DFT results

Within r2SCAN + SOC, triclinic C16H19IO3S [P-1, triclinic] is found to have a valence-band spin splitting of 0.00 meV, a spin-splitting coefficient αVB of 0.00 eV Å, a spin splitting ΔCB of 0.00 meV and a conduction-band spin-splitting coefficient α of 0.00 eV Å.
Within r2SCAN + SOC, orthorhombic ordered CaTe0.8Se0.2 [Immm, orthorhombic] is found to have a valence-band spin splitting of 0.00 meV, a spin-splitting coefficient αVB of 0.00 eV Å, a spin splitting ΔCB of 0.00 meV and a conduction-band spin-splitting coefficient α of 0.00 eV Å.
Within r2SCAN + SOC, monoclinic YZnInTe3 [P21/m, monoclinic] is found to have a valence-band spin splitting of 0.00 meV, a spin-splitting coefficient αVB of 0.00 eV Å, a spin splitting ΔCB of 0.00 meV and a conduction-band spin-splitting coefficient α of 0.00 eV Å.
K2La2Ti3O10 [I4/mmm] was studied in r2SCAN + SOC, where its valence-band spin splitting equals 0.00 meV, its spin-splitting coefficient αVB equals 0.00 eV Å, its spin splitting ΔCB equals 0.00 meV and its conduction-band spin-splitting coefficient α equals 0.00 eV Å.
Within r2SCAN + SOC, C12H9BrCl3NO [P-1] is found to have a valence-band spin splitting of 0.00 meV, a spin-splitting coefficient αVB of 0.00 eV Å, a spin splitting ΔCB of 0.00 meV and a conduction-band spin-splitting coefficient α of 0.00 eV Å.
monoclinic AgSbSe2 (silver antimony selenide) [C2/c, monoclinic] was studied in r2SCAN + SOC, where its valence-band spin splitting equals 0.00 meV, its spin-splitting coefficient αVB equals 0.00 eV Å, its spin splitting ΔCB equals 0.00 meV and its conduction-band spin-splitting coefficient α equals 0.00 eV Å.
Within r2SCAN + SOC, SnSO4 [P-1] is found to have a valence-band spin splitting of 0.00 meV, a spin-splitting coefficient αVB of 0.00 eV Å, a spin splitting ΔCB of 0.00 meV and a conduction-band spin-splitting coefficient α of 0.00 eV Å.
monoclinic Rb5CuCl6 [C2/m, monoclinic] was studied in r2SCAN + SOC, where its valence-band spin splitting equals 0.00 meV, its spin-splitting coefficient αVB equals 0.00 eV Å, its spin splitting ΔCB equals 0.00 meV and its conduction-band spin-splitting coefficient α equals 0.00 eV Å.
orthorhombic BaGe2O5 (barium digermanate) [Cmce, orthorhombic] was studied in r2SCAN + SOC, where its valence-band spin splitting equals 0.00 meV, its spin-splitting coefficient αVB equals 0.00 eV Å, its spin splitting ΔCB equals 0.00 meV and its conduction-band spin-splitting coefficient α equals 0.00 eV Å.
CeWO5 [C2/c] was studied in r2SCAN + SOC, where its valence-band spin splitting equals 0.00 meV, its spin-splitting coefficient αVB equals 0.00 eV Å, its spin splitting ΔCB equals 0.00 meV and its conduction-band spin-splitting coefficient α equals 0.00 eV Å.
HgB4O7 [Pmn21] was studied in r2SCAN + SOC, where its valence-band spin splitting equals 0.00 meV, its spin-splitting coefficient αVB equals 0.08 eV Å, its spin splitting ΔCB equals 0.00 meV and its conduction-band spin-splitting coefficient α equals 0.07 eV Å.
orthorhombic Ga(SH)S [Pna21, orthorhombic] was studied in r2SCAN + SOC, where its valence-band spin splitting equals 0.00 meV and its spin splitting ΔCB equals 0.00 meV.